Computed values

A (11-20) slab of rhombohedral InScO3 (#160) (3.4 Å film) was studied in DFT-PBEsol, where its ionization potential equals 5.74 eV.

Within DFT-HSE06, Mg4CdZnSe6 (P2/m) is found to have a calculated widest DOS gap near the Fermi level E_F of 1.502 eV and a calculated E_LUMO − E_HOMO of 1.502 eV.

A (10-10) slab of rhombohedral Sc2S3 (#167) (5.5 Å film) was studied in HISS (remark: doubtful: it includes the strain energy of another functional's geometry), where its γ_surf equals 0.93 J/m^2.

Within r2SCAN+rVV10, a two-dimensional structure of tetragonal Cu2CrSe4 (#111) (1 layer) is found to have a CBM depth below vacuum of 4.87 eV.

The neutral Zr vacancy (V(Zr)) (next to 3 C and 3 N) in hexagonal Zr3NbC2N2 (#187) (32-atom cell) was studied in DFT-PBEsol, where its density of states within about 0.4 eV of the Fermi energy equals 0.311 states/eV per atom.

The neutral Bi vacancy (V(Bi)) in monoclinic Ca2AgBiSe4 (#10) (32-atom cell) was studied in DFT-r2SCAN (remark: doubtful: the moment doesn't fit the electron count, so bands are partly filled on this k-mesh), where its total magnetization of the cell equals 1.569 μB and its largest on-site spin moment equals 0.124 μB.

Within MACE-MPA-0 (machine-learned potential), monoclinic La5PbSiO12 (#5) is found to have a modulus of rigidity (Hill average) of 46.19 GPa, a Hill Young's modulus E_H of 123.2 GPa, a Γ-point frequency of the computational cell's topmost phonon branch of 590.6 1/cm, an isotropic Poisson ratio (VRH) of 0.334, a longitudinal sound speed in the polycrystalline material of 5.447 km/s and a transverse sound velocity v_t of the polycrystalline aggregate of 2.721 km/s.

A (10-10) slab of D019 Ti3Al (19.7 Å film) was studied in DFT-PBEsol, where its work function Φ equals 3.44 eV.

A (110) slab of tetragonal Sc4WRu5 (#123) (4.4 Å film) was studied in DFT-HSE06 (remark: doubtful), where its density of states within about 0.2 eV of the Fermi energy equals 0.434 states/eV per atom.

Within DFT-PBEsol, cubic Ca2NiO4 (#227) is found to have a heat of formation of -1.78 eV atom⁻¹.

Within evGW0@r2SCAN, monoclinic Mg5STe2Se2 (#8) is found to have a calculated electronic band gap of 3.66 eV.

Na4Cd4AsP3 (P-43m) was studied in PET-MAD-S 1.6 (machine-learned potential), where its modulus of rigidity (Hill average) equals 29.69 GPa, its Hill Young's modulus E_H equals 73.71 GPa, its Γ-point frequency of the computational cell's topmost phonon branch equals 274.4 1/cm, its energy of mixing ΔE_mix (reference states: NaCdAs and NaCdP, both in space group F-43m) equals 1.737 meV per atom, its isotropic Poisson ratio (VRH) equals 0.241 and its longitudinal sound speed in the polycrystalline material equals 4.409 km/s.

Within HSEsol, a (010) slab of monoclinic TiAlV2C4 (#12) (5.9 Å film) is found to have a work function Φ of 4.26 eV.

Within DFT-r2SCAN, a (010) slab of monoclinic Sr2SnO2S2 (#12) (9.5 Å film) is found to have an ionization potential of 3.77 eV.

Within DFT-HSE06, Sb on the Pd site (Sb(Pd)) (site 2 of 2) in TiAl3-type Pd3In (1 in 24) (remark: doubtful: it includes the strain energy of another functional's geometry) is found to have a ΔE_sub of 0.44 eV.

Within DFT-r2SCAN, a (10-11) slab of hexagonal ZrO (7.8 Å film) is found to have a density of states within about 0.2 eV of the Fermi energy of 0.294 states/eV per atom.